DFT results

PBEsol gives Br6 Ge1 K2 Pb1 (space group R3) a bulk modulus of 22 GPa. PBEsol predicts that Cu1 Ti2 (space group P2₁/m) has a bulk modulus of 132 GPa.